Compound & System & Functional & Remark & E$_a$ (from the adsorbed state) [eV] & TS energy relative to isolated reactants [eV] & Back-reaction barrier [eV] \\
\hline
Si(100)-(2×1), with one H on each dimer atom & etch step (*Si)2(*SiH)Si(OCH3) + HF(g) → (*Si)2SiF(OCH3) + *SiH2 (HF breaking the Si-Si dimer bond), 1.18 nm² cell & HSE06-D3(BJ)//r2SCAN+rVV10 with a ωB97M-V cluster correction & r2SCAN+rVV10 missed its lab check on barriers & 1.78 & 1.35 & 2.91 \\
hydroxylated α-cristobalite SiO$_2$(101) (4.9 OH/nm², single silanols) & etch step (*O)3SiCl + HF(g) → (*O)2SiClF + *OH (HF breaking the Si-O back bond), simulation box with 1.63 nm² in-plane area & RPBE//r2SCAN+rVV10 & r2SCAN+rVV10 missed its lab check on barriers & 1.68 & 1.34 & 0.07 \\